With LDA, we obtain for ZrSnSe₄ in P2/m, monoclinic (remark: doubtful: it includes the strain energy of another functional's geometry) an energy of formation of -0.78 eV per atom.

Calculations on the (100) surface of ZrTaIr2Si2 in Pmn21 (3.9 Å film) with r²SCAN yield a surface energy of 2.46 J/m².

With PBE+D3(BJ), we obtain for CdI2-type hafnium diselenide a lattice constant a of 3.715 Å, a lattice constant c of 6.067 Å, a density of 7.704 g/cm³, a mean distance to the nearest neighbour of 2.669 Å and a mean spacing of the layers of 6.067 Å. Experiment gives HfSe2 (P-3m1) a = 3.748 Å (CdI2 type) and a density of 7.46 g/cm³.

Calculations on a neutral Nb vacancy in TaNb2CN2 in Immm (30-atom cell) with optB88-vdW yield a density of states within about 0.4 eV of the Fermi level of 0.366 states/eV per atom.

With PBE+D3(BJ), we obtain for Bi₄Sb₄S₆Te₅Se in Pm, monoclinic a hole mass (harmonic mean over directions) of 1.782 m_e and an energy of mixing from Bi2Sb2S3Se3 and Bi2Sb2S3Te3 in the Cm structure of 6.094 meV/atom.

Calculations on scandium replacing molybdenum in ordered W₀.₇₅Mo₀.₂₅S₂ in P-6m2, hexagonal (1 in 4) with r2SCAN+D3(BJ) (remark: doubtful: the moment doesn't fit the electron count, so bands are partly filled on this k-mesh) yield a net spin moment of the cell of 1.994 μB and a largest spin moment on one atom of 0.337 μB.

Calculations on a (110) film of W (about 11 Å thick) with WC yield a density of states within about 0.2 eV of the Fermi level of 0.691 states/eV per atom.

Calculations on a 2D form of ordered InSe₀.₅S₀.₅ in R3m, rhombohedral (1 layer) with PBE+D3(BJ) (remark: doubtful) yield an ionization potential of 6.29 eV.

Calculations on the (001) Ta₂NbSi₆ surface in C222, orthorhombic (19.8 Å film) with GGA-PBEsol (remark: doubtful: it includes the strain energy of another functional's geometry) yield a surface energy of 2.67 J/m².

Calculations on the (100) AlGa₂N₃ surface in Imm2, orthorhombic (9.5 Å film) with r²SCAN yield an ionization potential of 5.92 eV.

With HSEsol, we obtain for a 2D form of ordered W₀.₅Mo₀.₅S₂ in Pmmn, orthorhombic (1 layer) an ionization potential of 6.27 eV.

With r2SCAN+rVV10, we obtain for Al₂B₄P₅N in C222, orthorhombic (remark: doubtful: it includes the strain energy of another functional's geometry) an energy of mixing from AlB2N3 and AlB2P3 in the I-4m2 structure of 285.7 meV/atom.